{"formula": "Al4Mn3PdY2", "sg": "P-4m2", "xc": "DFT-PBEsol", "formation energy [eV per atom]": -0.2}
{"formula": "Sc2GeO5", "sg": "C2/c", "case": "[010] axis strained uniaxially by -1%", "xc": "DFT-r2SCAN", "longest distance from Sc to its first shell of neighbours [Å]": 2.199, "mean transverse strain [%]": 0.302}